Q: What does DFT-r2SCAN give for triclinic PbBiO(PO4) (P-1)?
A: The computed energy gap is 3.90 eV.

Q: What does DFT-r2SCAN give for orthorhombic PrNiH4 (Cmcm) (remark: 4f moments left out)?
A: The magnetization M is 0.00 μB/atom.

Q: What does DFT-r2SCAN give for orthorhombic AcNiGe2 (Cmcm)?
A: The formation enthalpy is -0.73 eV per atom.

Task: estimate the learned potential, on a structure that it relaxed and DFT didn't result for the (111) surface of PtGa3 (Cmcm).
Answer: O adsorption energy from a machine-learned potential (structure relaxed with the same potential) -0.27 eV

Q: What does DFT-r2SCAN give for the (001) surface of LiBeN (P4/nmm)?
A: The specific surface energy is 0.83 J m⁻².

Q: What does DFT-r2SCAN give for trigonal PbNbS2 (P3m1)?
A: The magnetization M is 0.01 μB/atom.

Q: What does DFT-HSE06 give for monoclinic InAsO4 (P2/c)?
A: The computed smallest direct band-gap energy Eg,dir is 3.30 eV.

Q: What does QSGW with the vertex give for rock-salt CaO (Fm-3m)?
A: The bandgap Eg (QSGW + vertex) is 7.31 eV and the Eg^dir (QSGW + vertex) is 7.74 eV.
In experiments on CaO (Fm-3m), the band gap is 6.9 eV (direct, from optical data) and the smallest direct gap is 6.88 eV (NaCl type, single crystal, 2 K, direct gap at X point).

Task: estimate the DFT-r2SCAN result for ThZrN2 (R-3m).
Answer: average volume per atom 14.3 Å3/atom

Task: estimate the VASP (PBEsol) result for MoS2:Nb (N_Nb = 10^17.6 cm⁻³, T_growth = 1100 °C, anion share = 0.85).
Answer: base-10 logarithm of the hole concentration per cm³ 17.33, acceptor energy level 0.0980 eV, decimal logarithm of the solubility in atoms per cubic centimetre 20.98 and supersaturation expressed as a chemical potential difference -1.56 eV

Q: What does DFT-r2SCAN give for monoclinic Tb2RuGe2 (C2/m) (remark: 4f moments left out)?
A: The magnetization M is 0.00 μB/atom.

Task: estimate the DFT-r2SCAN result for Ac2O2(SO4) (C2/c).
Answer: magnetization M 0.00 μB/atom

Q: What does r²SCAN+rVV10 give for rhombohedral Sc4C2PI (R3m)?
A: The magnetization M is 0.00 μB/atom.

Q: What does VASP (PBEsol) give for Cu2O grown in a hydrogen ambient (10^0 bar, 875 °C, anion share 1) with Ca at a doping level of 10^15 cm⁻³ (remark: hydrogen from H2 or its compound with the anion, whichever gives it the lower chemical potential)?
A: The base-10 logarithm of the hole concentration per cm³ is 20.62.

Task: estimate the r²SCAN+rVV10 result for tetragonal Li2BaPbS4 (I-42m).
Answer: average volume per atom 24.1 Å3/atom

Task: estimate the DFT-r2SCAN result for orthorhombic CaLa2PtGe2 (Cmcm).
Answer: average volume per atom 26.0 Å3/atom

Task: estimate the DFT code (PBEsol) result for HfO2: polar orthorhombic HfO2 with 1 Al and 3 H added, and 1 Hf removed, structure be2026.
Answer: energy relative to the starting structure -0.89 eV

Q: What does r²SCAN+rVV10 give for monoclinic Cs4Sn2(O2)F10 (C2/m)?
A: The formation enthalpy is -2.71 eV per atom.

Q: What does DFT-r2SCAN give for hexagonal Mg3BeAl8O16 (P63mc)?
A: The computed smallest direct band-gap energy Eg,dir is 6.28 eV.

Task: estimate the DFT-HSE06 result for orthorhombic BaLuInO4 (Pnma).
Answer: computed energy gap 4.40 eV

Task: estimate the DFT-HSE06 result for orthorhombic Zn2CO4 (Pnma).
Answer: computed energy gap 5.03 eV

Q: What does DFT-PBE give for a (2 1 1) slab of tetragonal PdTl2 (I4/mcm)?
A: The specific surface energy is 0.41 J m⁻².

Task: estimate the DFT-r2SCAN result for La2LuMg (Fm-3m).
Answer: formation enthalpy 0.00 eV per atom

Q: What does our DFT code (PBE) give for the Pt–GaP(110) junction with 1 ML of AlP inserted at the interface?
A: The electron barrier Φe is 1.47 eV, the log₁₀ D(E_midgap) is 14.10 per eV and cm², the ideal work of separation is 1.58 J m⁻² and the Schottky pinning parameter S is 0.11.